First-principles data

[r2SCAN shifted to the HSE06 gap] Li3Dy2ErS6 [C2/m, #12] (remark: 4f levels left out): optical absorption edge at 1 μm⁻¹ (direct transitions only) = 3.90 eV, calculated absorption onset relative to the band gap = 1.03 eV, optical absorption edge at 10 μm⁻¹ (direct transitions only) = 3.96 eV, absorption coefficient at 589 nm from direct transitions = 0.00 per μm, theoretical maximum power conversion efficiency of a 0.5 μm thick solar cell from direct absorption = 0.1 %
[r2SCAN+U shifted to the HSE06 gap] SrCdMn2F8 [Cmmm, #65]: optical absorption edge at 1 μm⁻¹ (direct transitions only) = 5.06 eV, calculated absorption onset relative to the band gap = 0.95 eV, optical absorption edge at 10 μm⁻¹ (direct transitions only) = 7.66 eV, absorption coefficient at 589 nm from direct transitions = 0.00 per μm, theoretical maximum power conversion efficiency of a 0.5 μm thick solar cell from direct absorption = 0.0 %
[r2SCAN shifted to the HSE06 gap] RbAcHgO3 [P21/m, #11]: optical absorption edge at 1 μm⁻¹ (direct transitions only) = 4.02 eV, calculated absorption onset relative to the band gap = 0.23 eV, optical absorption edge at 10 μm⁻¹ (direct transitions only) = 4.25 eV, absorption coefficient at 589 nm from direct transitions = 0.00 per μm, theoretical maximum power conversion efficiency of a 0.5 μm thick solar cell from direct absorption = 0.0 %
[r2SCAN shifted to the HSE06 gap] Pa(SeO3)2F [C2/c, #15]: optical absorption edge at 1 μm⁻¹ (direct transitions only) = 4.48 eV, calculated absorption onset relative to the band gap = 0.11 eV, optical absorption edge at 10 μm⁻¹ (direct transitions only) = 4.80 eV, absorption coefficient at 589 nm from direct transitions = 0.00 per μm, theoretical maximum power conversion efficiency of a 0.5 μm thick solar cell from direct absorption = 0.0 %
[r2SCAN+U shifted to the HSE06 gap] Na3CeY2O6 [C2/m, #12]: optical absorption edge at 1 μm⁻¹ (direct transitions only) = 3.16 eV, calculated absorption onset relative to the band gap = 0.09 eV, optical absorption edge at 10 μm⁻¹ (direct transitions only) = 6.62 eV, absorption coefficient at 589 nm from direct transitions = 0.00 per μm, theoretical maximum power conversion efficiency of a 0.5 μm thick solar cell from direct absorption = 2.7 %
[r2SCAN+rVV10 shifted to the HSE06 gap] tin(IV) sulfate (Sn(SO4)2) [C2/m, #12]: optical absorption edge at 1 μm⁻¹ (direct transitions only) = 5.38 eV, calculated absorption onset relative to the band gap = 0.43 eV, optical absorption edge at 10 μm⁻¹ (direct transitions only) = 6.02 eV, absorption coefficient at 589 nm from direct transitions = 0.00 per μm, theoretical maximum power conversion efficiency of a 0.5 μm thick solar cell from direct absorption = 0.0 %
[r2SCAN+rVV10 shifted to the HSE06 gap] NH4Sn(SO4)F [P21/c, #14]: optical absorption edge at 1 μm⁻¹ (direct transitions only) = 5.47 eV, calculated absorption onset relative to the band gap = 0.18 eV, optical absorption edge at 10 μm⁻¹ (direct transitions only) = 5.55 eV, absorption coefficient at 589 nm from direct transitions = 0.00 per μm, theoretical maximum power conversion efficiency of a 0.5 μm thick solar cell from direct absorption = 0.0 %
[r2SCAN shifted to the HSE06 gap] Rb2Al2O(BO3)2 [P21/c, #14]: optical absorption edge at 1 μm⁻¹ (direct transitions only) = 7.07 eV, calculated absorption onset relative to the band gap = 1.02 eV, optical absorption edge at 10 μm⁻¹ (direct transitions only) = 8.14 eV, absorption coefficient at 589 nm from direct transitions = 0.00 per μm, theoretical maximum power conversion efficiency of a 0.5 μm thick solar cell from direct absorption = 0.0 %